Calculated properties

Q: What does r²SCAN+rVV10 give for Cu₈Cd₃ZrSn₄Te₈Se₈ [Imm2, No. 44]?
A: The bulk modulus B is 52 GPa.